Simulation summary

hydrogen-terminated Si(001)-2×1 surface, reaction Si3H8(g) + H* → SiH3* + Si2H6(g) (exchange with a surface group; the molecule's Si atom gives one of its own H atoms to the leaving group, and takes the surface's) at a surface Si atom, slab model with a 2.36 nm² lateral cell
functional: rev-vdW-DF2//r2SCAN+rVV10
remark: not checked against measurements
activation barrier relative to the adsorbed state: 1.75 eV
E_TS − E(separated reactants): 1.30 eV
E_b,rev referenced to the adsorbed products: 1.83 eV
overall barrier height, largest energy difference between any state and a later, higher one, counting desorption: 1.75 eV

α-cristobalite SiO2(101) slab terminated by 4.9 single Si–OH groups per nm² of surface, etch step (*O)2SiF2 + NH3(g) → (*O)SiF2(NH2) + *OH (NH3 breaking the Si-O back bond; once the site has reacted with 1 HF), simulation box with 1.63 nm² in-plane area
functional: HSE06-D3(BJ)//r2SCAN+rVV10
remark: r2SCAN+rVV10 missed its lab check on barriers
activation barrier relative to the adsorbed reactants: 1.50 eV
energy of the transition state with respect to the infinitely separated reactants: 0.81 eV
reverse activation energy: 0.53 eV